Simulation summary

| formula | case | functional | remark | result |
|---|---|---|---|---|
| amorphous WO3 with 4.1 OH per nm² (a model of tungsten's native oxide) | reaction Mo(cht)(CO)3 → Mo(cht)(CO)2* + CO (Mo(cht)(CO)3 = tricarbonyl(cycloheptatriene)molybdenum), 1.46 nm² cell | r²SCAN+rVV10 | a structure isn't fully relaxed; one patch of a glass that a learned potential made | Mo-O distance at the transition state (a bond that the reaction forms) 2.31 Å; Mo-C distance at the transition state (a bond that the reaction breaks) 2.82 Å; lower bound on the transition state's imaginary frequency 89 cm-1 |
| a-Al2O3 (7.2 OH/nm²) | reaction O-H* + GaCl3 → O-GaCl2* + HCl, 1.11 nm² supercell, gas pressure 10 Pa | transition-state theory on r²SCAN+rVV10 | not checked against measurements; one patch of a glass that a learned potential made; other bonds change too; the slab has a lower form | Arrhenius activation energy of desorption of the gaseous product (250 °C) 0.31 eV; log10 of the prefactor of desorption of the gaseous product in s⁻¹ (250 °C) 15.0; log10 of the rate constant of desorption of the gaseous product in s⁻¹ (250 °C) 12.0 |
| amorphous SiO2 with 4.1 OH per nm² | reaction O-H* + Ir(MeCp)(chd) → O-Ir(MeCp)(chd·H)* (Ir(MeCp)(chd) = (1,3-cyclohexadiene)(methylcyclopentadienyl)iridium) at a full inhibitor layer of (dimethylamino)trimethylsilane (bound by SiMe3(NMe2) + H* → SiC3H9* + C2H7N; 2.8 per nm²), less one molecule per cell,, 1.45 nm² cell, gas at 10 Pa | transition-state theory on optB88-vdW//r²SCAN+rVV10 | not checked against measurements; one patch of a glass that a learned potential made; the product can fall back, so it assumes a further step that takes 1 s; the slab has a lower form; with estimated vibrations | log10 of the net rate per site in s⁻¹, ignoring competing reactions (150 °C) -20.3; log10 of the net rate per site in s⁻¹, ignoring competing reactions (250 °C) -19.4; log10 of the net rate per site in s⁻¹, ignoring competing reactions (350 °C) -18.7 |
| a-HfO2 (6.7 OH nm⁻²) bearing Ru(chd)(CO)2* from Ru(chd)(CO)3 → Ru(chd)(CO)2* + CO | reaction Ru(chd)(CO)2* + H2 → Ru(chd)(CO)2(H2) (which leaves the surface), 1.19 nm² supercell, gas pressure 10 Pa | transition-state theory on r²SCAN+rVV10 | not checked against measurements; one patch of a glass that a learned potential made | Arrhenius activation energy of the reaction from the adsorbed state (250 °C) 0.53 eV; log10 of the prefactor of the reaction from the adsorbed state in s⁻¹ (250 °C) 12.2; log10 of the rate constant of the reaction from the adsorbed state in s⁻¹ (250 °C) 7.1; log10 of the reverse rate constant in s⁻¹ (250 °C) 9.5; Arrhenius activation energy of desorption of the gaseous product (250 °C) 0.81 eV; log10 of the prefactor of desorption of the gaseous product in s⁻¹ (250 °C) 17.7 |
| bare W(110) | reaction C11H26NSi* + H2O → C11H27NOSi + H* at a full inhibitor layer of (dimethylamino)dimethyl(octyl)silane (bound by SiMe2(nOct)(NMe2) → SiC11H26N* + CH3*; 1.3 per nm²), 1.48 nm² cell, gas at 10 Pa | transition-state theory on r²SCAN+rVV10 | this method missed its lab check on layers' densities and losses; crowded by its periodic images; the reference surface relaxed to a lower form | log10 of the reverse rate constant in s⁻¹ (250 °C) -7.3; log10 of the reaction probability per collision (250 °C) -13.1 |
| amorphous MoO3 slab with a surface OH density of 4.1 per nm², modeling the native oxide on molybdenum | reaction [C5H5N]* + Ru(tmm)(CO)3 → [C5H5N]Ru(tmm)(CO)2* + CO (Ru(tmm)(CO)3 = tricarbonyl(trimethylenemethane)ruthenium) at a full inhibitor layer of pyridine (bound by pyridine → C5H4N* + H*; 2.0 per nm²), less one molecule per cell,, simulation cell cross-section 1.46 nm² | optB88-vdW//r²SCAN+rVV10 | not checked against measurements; a structure isn't fully relaxed; one patch of a glass that a learned potential made | reaction energy (from the separated reactants to the separated products) 1.37 eV |
| non-crystalline RuO2 skin on Ru(0001) carrying 3.8 OH groups per nm² (native oxide of ruthenium, modelled) | reaction C3H9Si* + H2O → C3H10OSi + H* at a full inhibitor layer of (dimethylamino)trimethylsilane (bound by SiMe3(NMe2) + H* → SiC3H9* + C2H7N; 2.5 per nm²), 1.57 nm² supercell, gas pressure 10 Pa | transition-state theory on r²SCAN+rVV10 | this method missed its lab check on layers' densities and losses; a higher saddle may lie on the way; a lower path may exist; one patch of a glass that a learned potential made; with estimated vibrations | log10 of the prefactor of the reaction from the adsorbed state in s⁻¹ (250 °C) 12.9; log10 of the rate constant of the reaction from the adsorbed state in s⁻¹ (250 °C) -6.4 |
| clean tetragonal W2N(001) with a β-Mo2N-type structure | reaction Ru(EtCp)2 → C14H17Ru* + H* (by C-H scission, with the H going to the surface's N; Ru(EtCp)2 = bis(ethylcyclopentadienyl)ruthenium), 1.46 nm² supercell, gas pressure 10 Pa | transition-state theory on rev-vdW-DF2//r²SCAN+rVV10 | this method missed its lab check on sticking probabilities; crowded by its periodic images; its electronic state is in doubt; the adsorbed molecule has a nearly broken bond; the product can fall back, so it assumes a further step that takes 1 s; the slab has a lower form; with estimated vibrations | log10 of the net rate per site in s⁻¹, ignoring competing reactions (150 °C) -12.7; log10 of the net rate per site in s⁻¹, ignoring competing reactions (250 °C) -10.2; log10 of the net rate per site in s⁻¹, ignoring competing reactions (350 °C) -8.5; log10 of the net rate per site in s⁻¹, ignoring competing reactions (450 °C) -7.3 |
| (110)-oriented Mo with a (2×1) superstructure of O in threefold hollows (one O per two surface Mo atoms) | reaction Ru(EtCp)2 → Ru(EtCp)* + EtCp* (Ru(EtCp)2 = bis(ethylcyclopentadienyl)ruthenium), simulation cell cross-section 1.12 nm² | r²SCAN+rVV10 | crowded by its periodic images | Ru-C distance at the transition state (a bond that the reaction breaks, shortest of 5) 2.75 Å; Ru-C distance at the transition state (a bond that the reaction breaks, longest of 5) 4.50 Å; lower bound on the transition state's imaginary frequency 63 cm-1 |
| TiN(100) (clean surface) | reaction [C6H6O3P]* + Ru(tmm)(CO)3 → [C6H6O3P]Ru(tmm)(CO)2* + CO (Ru(tmm)(CO)3 = tricarbonyl(trimethylenemethane)ruthenium) at a full inhibitor layer of phenylphosphonic acid (bound by PhPO3H2 → PC6H6O3* + ½ H2; 4.5 per nm²), less one molecule per cell,, 1.78 nm² supercell, gas pressure 10 Pa | transition-state theory on rev-vdW-DF2//r²SCAN+rVV10 | not checked against measurements; a higher saddle may lie on the way; with estimated vibrations | log10 of the rate constant of the reaction from the adsorbed state in s⁻¹ (250 °C) -17.8 |
| pristine Cu(111) | reaction Ru(EtCp)2 → Ru(EtCp)* + EtCp* (Ru(EtCp)2 = bis(ethylcyclopentadienyl)ruthenium) at a full inhibitor layer of p-toluidine (bound by toluidine → C7H8N* + ½ H2; 4.0 per nm²), simulation cell cross-section 1.48 nm² | optB88-vdW//r²SCAN+rVV10 | not checked against measurements; a surface atom is drawn up, over an unknown barrier; from a constrained structure, not a true saddle; the inhibitors move aside, over an unknown barrier | transition-state energy (relative to the separated reactants) 3.05 eV; activation barrier (from the adsorbed state) 3.87 eV |
| pristine Ru(0001) | reaction [C2H3O2]* + Ru(acac)2(CO)2 → [C2H3O2]Ru(acac)2(CO)* + CO (Ru(acac)2(CO)2 = bis(acetylacetonato)dicarbonylruthenium) at a full inhibitor layer of acetic acid (bound by AcOH → C2H3O2* + ½ H2; 7.6 per nm²), less one molecule per cell,, 1.57 nm² supercell, gas pressure 10 Pa | transition-state theory on rev-vdW-DF2//r²SCAN+rVV10 | not checked against measurements; the separated products may be too high; with estimated vibrations | Arrhenius activation energy of desorption of the gaseous product (250 °C) 0.28 eV; log10 of the rate constant of desorption of the gaseous product in s⁻¹ (250 °C) 12.7 |
| (0001) surface of wurtzite CoO bearing 5.7 bridging OH groups per square nanometre, representing cobalt native oxide | reaction C2H5O* + H2O → EtOH + OH* at a full inhibitor layer of ethanol (bound by EtOH + OH* → C2H5O* + H2O; 5.7 per nm²), simulation cell cross-section 1.40 nm² | r²SCAN+rVV10 | the reference surface relaxed to a lower form | zero-point correction to the transition-state energy (relative to the separated reactants) 0.07 eV |
| NH2/H-terminated Si(100)-(2×1) (one of each per dimer, all NH2 on the same side of the dimer row) | bis(cyclopentadienyl)ruthenium adsorbed, simulation cell cross-section 1.18 nm² | HSE06-D3(BJ)//r²SCAN+rVV10 | not checked against measurements | molecular adsorption energy (negative if bound) -0.72 eV |
| hydroxylated monoclinic ZrO2(-111) with 4.5 bridging OH nm⁻² | reaction O-H* + Ru(cymene)(chd) → O-Ru(chd)(cymene·H)* (Ru(cymene)(chd) = (1,3-cyclohexadiene)(p-cymene)ruthenium), simulation cell cross-section 1.33 nm² | optB88-vdW//r²SCAN+rVV10 | not checked against measurements | reaction energy (from the separated reactants to the adsorbed products) -0.11 eV |
| NH2/NH3-terminated AlN(0001) (75%/25% of top-layer Al sites) after N-H* + MoO2Br2 → N-MoO2Br* + HBr | reaction MoO2Br* + H2 → MoHOBr(OH)*, simulation cell cross-section 1.00 nm² | ωB97M-V//r²SCAN+rVV10 | not checked against measurements; the polar slab has an unscreened field; the precursor's own reaction is doubtful; the reference surface relaxed to a lower form | transition-state energy (relative to the separated reactants) 1.54 eV; reaction energy (from the separated reactants to the adsorbed products) 0.52 eV |
| amorphous Si3N4 with 4.3 NH2 and 4.3 NH per nm², carrying the product of N-H* + Ru(cymene)(chd) → N-Ru(cymene)(chd·H)* | reaction Ru(cymene)(chd·H)* + H2 → RuH(cymene)(chd·H)* + H* (with that H on an atom that held the fragment), simulation cell cross-section 1.16 nm² | HSE06-D3(BJ)//r²SCAN+rVV10 | not checked against measurements; a lower path may exist; its edge-sharing tetrahedra may be unusually reactive; one patch of a glass that a learned potential made; the reference surface relaxed to a lower form; the slab has a lower form; the surface rearranged as it relaxed | activation barrier (from the adsorbed state) 0.97 eV; transition-state energy (relative to the separated reactants) 0.83 eV |
| 2×1 reconstruction of the Si0.5Ge0.5 (100) surface terminated with one hydrogen per dimerized atom | reaction Si-H* + MoO2Cl2 → Si-Cl* + MoHO2Cl, simulation cell cross-section 1.22 nm² | HSE06-D3(BJ)//r²SCAN+rVV10 | r2SCAN+rVV10 missed its lab check on barriers; one random arrangement of the alloy | activation barrier (from the adsorbed state) 0.91 eV; transition-state energy (relative to the separated reactants) 0.24 eV |
| amorphous Ta2O5 with 4.7 OH per nm² plus the O-MoOF3* groups left by O-H* + MoOF4 → O-MoOF3* + HF | reaction MoOF3* + H2 → MoHOF2* + HF, 1.27 nm² supercell, gas pressure 10 Pa | transition-state theory on rev-vdW-DF2//r²SCAN+rVV10 | not checked against measurements; an unconfirmed saddle; one patch of a glass that a learned potential made; the precursor's own reaction is doubtful; the slab has a lower form; with estimated vibrations | log10 of the net rate per site in s⁻¹, ignoring competing reactions (150 °C) -12.6; log10 of the net rate per site in s⁻¹, ignoring competing reactions (250 °C) -9.4; log10 of the net rate per site in s⁻¹, ignoring competing reactions (350 °C) -7.3; log10 of the net rate per site in s⁻¹, ignoring competing reactions (450 °C) -5.9 |
| pristine Pt(111) | reaction MoO2Cl2 → MoO2Cl* + Cl* at a full inhibitor layer of acetic acid (bound by AcOH → C2H3O2* + ½ H2; 7.2 per nm²), simulation cell cross-section 1.67 nm² | rev-vdW-DF2//r²SCAN+rVV10 | not checked against measurements; an inhibitor lifts off the surface, over an unknown barrier; from a constrained structure, not a true saddle; includes a rearrangement of the surface; the inhibitors move aside, over an unknown barrier; the top may be a constrained point on the way into the layer | transition-state energy (relative to the separated reactants) 0.91 eV; shift of the transition-state energy by the inhibitor (inhibited less uninhibited surface, each at its best site) 2.00 eV |
| clean distorted cubic-phase TaN(100) | reaction RuCpEt(CO)2 → Ru(C5H5)(CO)2* + Et* (RuCpEt(CO)2 = dicarbonyl(cyclopentadienyl)(ethyl)ruthenium), simulation cell cross-section 1.54 nm² | RPBE//r²SCAN+rVV10 | not checked against measurements; a structure isn't fully relaxed; its electronic state is in doubt; the ideal slab's distortion is peculiar to this cell | reaction energy (from the separated reactants to the adsorbed products, with the surface annealed) -1.63 eV |
| pristine Rh(111) | reaction Ru(EtCp)2 → Ru(EtCp)* + EtCp* (Ru(EtCp)2 = bis(ethylcyclopentadienyl)ruthenium) at a full inhibitor layer of butanethiol (bound by BuSH → C4H9S* + ½ H2; 7.0 per nm²), less one molecule per cell,, 0.99 nm² supercell, gas pressure 10 Pa | transition-state theory on optB88-vdW//r²SCAN+rVV10 | not checked against measurements; a surface atom is drawn up, over an unknown barrier; from a constrained structure, not a true saddle; its electronic state is in doubt; r2SCAN+rVV10's magnetism here may be an artefact; the reference layer relaxed to a lower form; with estimated vibrations | log10 of the rate constant of the reaction from the adsorbed state in s⁻¹ (250 °C) -38.0 |
| bare Co(0001) | bis(cyclopentadienyl)ruthenium adsorbed, 0.84 nm² cell | r²SCAN+rVV10 | crowded by its periodic images; the adsorbed molecule has a nearly broken bond | change in the cell's dipole moment on adsorption (positive if its positive end points outward) 0.82 e Å; change in work function on adsorption -1.76 eV; zero-point correction to the adsorption energy -0.15 eV; harmonic entropy of adsorption (250 °C, 1 bar) -154 J/(mol K) |
| clean (111) face of CoSi2 exposing a Si-Co-Si triple layer | reaction Ru(tmm)(CO)3 → Ru(tmm)(CO)2* + CO* (Ru(tmm)(CO)3 = tricarbonyl(trimethylenemethane)ruthenium) at a full inhibitor layer of (dimethylamino)trimethylsilane (bound by SiMe3(NMe2) → SiC5H14N* + H*; 2.7 per nm²), 1.10 nm² supercell, gas pressure 10 Pa | transition-state theory on r²SCAN+rVV10 | not checked against measurements; a higher saddle may lie on the way; a spectator ligand has slipped on or left its metal; from a constrained structure, not a true saddle; the product can fall back, so it assumes a further step that takes 1 s; the top may be a constrained point on the way into the layer; with estimated vibrations | log10 of the net rate per site in s⁻¹, ignoring competing reactions (150 °C) -31.9; log10 of the net rate per site in s⁻¹, ignoring competing reactions (250 °C) -28.8; log10 of the net rate per site in s⁻¹, ignoring competing reactions (350 °C) -26.7 |
| TiC(100) (clean surface) | reaction RuO4 → RuO2* + O* + O*, simulation cell cross-section 1.21 nm² | r²SCAN+rVV10 | this method missed its lab check on barriers; a structure isn't fully relaxed; the path was followed in a higher electronic state | activation barrier (from the adsorbed state) 1.07 eV; transition-state energy (relative to the separated reactants) -3.34 eV; largest barrier from a minimum on the path itself 1.47 eV |